DFT results

## ZrP in P6<sub>3</sub>/mmc
DFT (PBEsol) results
D(E) averaged from about 0.2 eV below to about 0.2 eV above E<sub>F</sub>: 0.562 states/eV per atom
⟨v<sub>F</sub>⟩: 4.438 10⁵ m/s

## Sr<sub>4</sub>In<sub>2</sub>C in I4<sub>1</sub>/amd
SevenNet-l3i5 (machine-learned potential) results
mean atomic volume: 32.2 Å³/atom

## C<sub>4</sub>H<sub>10</sub>N<sub>4</sub>Te<sub>2</sub> in P-1, at 4 GPa
HSE06+D3 results
theoretical min. direct gap: 2.828 eV
direction-averaged hole mass m<sub>h</sub> (harmonic mean): 1.163 m_e

## rhombohedral NaN<sub>3</sub>
DFT (LDA) results
mean atomic volume: 13.2 Å³/atom

## MgZn3Se3Te in Amm2
DFT (PBEsol) results
lowest Γ-point phonon frequency excluding acoustic modes (imaginary reported as negative): 47.53 cm⁻¹

## La<sub>3</sub>Ni<sub>2</sub>Sn<sub>7</sub> in Cmmm, ε_[010] = -2.4%, uniaxial
DFT (PBEsol) results
remark: doubtful
strain energy E<sub>s</sub>: 5.619 meV atom⁻¹

## Mo<sub>2</sub>As<sub>2</sub>P in Cm
rMS-RPBEl results
D(E) averaged from about 0.2 eV below to about 0.2 eV above E<sub>F</sub>: 0.269 states/eV per atom

## TaTi in P4/nmm
DFT (r2SCAN) results
mean atomic volume: 17.7 Å³/atom